First-principles data

With PET-OMAD-S (machine-learned potential), we obtain for rock salt lead selenide (Fm-3m) an aggregate compressional wave velocity VP of 3.027 km/s, a shear sound speed (polycrystalline) of 1.609 km/s and a θD from the mean sound velocity of 175.4 K. As measured, it has a longitudinal speed of sound of 3220 m/s (NaCl type), a transverse speed of sound of 1750 m/s (300 K, ultrasonic pulse-echo) and a Debye temperature of 156 K (0 K). With r2SCAN meta-GGA, we obtain for B1 aluminum nitride an aggregate compressional wave velocity VP of 12.06 km/s, a shear sound speed (polycrystalline) of 7.664 km/s and a θD from the mean sound velocity of 1244 K. Measurements on AlN (P63mc) find a longitudinal speed of sound of 10.45 km/s (ceramic, sintered, 1-2% porosity, typical value) and a Debye temperature of 1000 K (calorimetric, Debye fit to Cp over wide temperature range). Measurements on AlN (wurtzite, P63mc) find a transverse speed of sound of 6333 m/s.